First-principles data

We ran band alignment in G0W0 (on r2SCAN's bands) on the (0001) surface of CsAs4O6Cl (P6/mmm) and found that its G0W0 ionization potential is 8.00 eV and its electron affinity χ of the lowest-energy surface from G_0W_0 is 2.31 eV.
When the tetragonal bismuth oxychloride (001) surface is calculated with band alignment in G0W0 (on r2SCAN's bands), the G0W0 ionization potential is 8.71 eV and the electron affinity χ of the lowest-energy surface from G_0W_0 is 4.69 eV.
When the trigonal BaPbTeO<sub>6</sub> (0001) surface (P312, #149) is calculated with band alignment in G0W0 (on r2SCAN's bands), the G0W0 ionization potential is 5.94 eV and the electron affinity χ of the lowest-energy surface from G_0W_0 is 1.97 eV.
We ran band alignment in G0W0 (on r2SCAN's bands) on the (01-12) surface of InSnF3 (R-3) (against: Si) and found that its G0W0 ionization potential is 6.87 eV, its E<sub>vac</sub> − E<sub>CBM</sub> (G_0W_0) is 2.36 eV, its G0W0 conduction band offset at the most stable surface relative to silicon is 2.26 eV, its VBO relative to Si (G_0W_0, lowest-energy facet, positive for a VBM below that of Si) is 0.93 eV and its minimum band offset relative to Si (G0W0) is 0.93 eV.
We ran band alignment in G0W0 (on r2SCAN's bands) on the 2H delafossite silver aluminate (10-10) surface and found that its G0W0 ionization potential is 6.51 eV and its electron affinity χ of the lowest-energy surface from G_0W_0 is 3.52 eV.
We ran band alignment in G0W0 (on r2SCAN's bands) on the (100) surface of Ag2HgOBr2 (Cmc21) and found that its G0W0 ionization potential is 7.28 eV and its electron affinity χ of the lowest-energy surface from G_0W_0 is 5.39 eV.
We ran band alignment in G0W0 (on r2SCAN's bands) on the wurtzite boron phosphide (10-10) surface and found that its G0W0 ionization potential is 5.68 eV and its electron affinity χ of the lowest-energy surface from G_0W_0 is 3.81 eV.
We ran band alignment in G0W0 (on r2SCAN's bands) on the monoclinic tungsten trioxide (102) surface (P2<sub>1</sub>/c, #14) and found that its G0W0 ionization potential is 9.97 eV and its electron affinity χ of the lowest-energy surface from G_0W_0 is 6.57 eV.